{"formula": "bond-breaking step CCHCHCHC(C)CHC* → CCHC(C)CHCHCC* + hydrogen adatom on ruthenium (0001) with a preadsorbed CO density of 3.9 nm⁻²", "case": "surface cell area 1.02 nm²", "xc": "rev-vdW-DF2", "remark": "not checked against measurements", "ΔEr (each adsorbed species calculated separately) [eV]": 0.60}
{"formula": "N2H4* → 2 NH2* on Br-precovered Mo(110) (6.2 Br/nm²)", "case": "surface cell area 1.12 nm²", "xc": "RPBE//rev-vdW-DF2", "remark": "not checked against measurements", "ΔEr (each adsorbed species calculated separately) [eV]": -2.48}
{"formula": "dissociation of adsorbed cyclo[CH2CH2CH2CH2CH2CH] into cyclo[CH2CH2CH2CH2CHCH]* and H* on Rh(111)", "xc": "RPBE//rev-vdW-DF2", "remark": "not checked against measurements", "ΔEr (each adsorbed species calculated separately) [eV]": -0.21}
{"formula": "CF* → C* + F* on Ir(111)", "xc": "r2SCAN+rVV10//rev-vdW-DF2", "remark": "not checked against measurements", "ΔEr (each adsorbed species calculated separately) [eV]": 0.49}
{"formula": "amorphous SiO2 with 4.1 OH per nm²", "case": "reaction O-[C4H12NSi]* + MoF6 → O-MoF5* + [C4H12NSi]F at a full inhibitor layer of bis(dimethylamino)dimethylsilane (bound by SiMe2(NMe2)2 + H* → SiC4H12N* + C2H7N; 2.1 per nm²), less one molecule per cell,, 1.45 nm² cell", "xc": "HSE06-D3(BJ)//r2SCAN+rVV10", "remark": "not checked against measurements; one patch of a glass that a learned potential made; the reference layer relaxed to a lower form; the slab has a lower form", "reaction energy from the separated reactants to the adsorbed products [eV]": 0.12, "ΔE_rxn (separated reactants → separated products) [eV]": 0.12}
{"formula": "reaction Cu(dmap)2* + O* → Cu(CH3N(CH3)CH2C(CH3)O)(dmap)* + OH* on Cu(111)", "case": "dmap: 1-dimethylamino-2-propoxide", "xc": "RPBE//rev-vdW-DF2", "remark": "this method puts whole depositions too far uphill", "ΔEr (each adsorbed species calculated separately) [eV]": -0.64}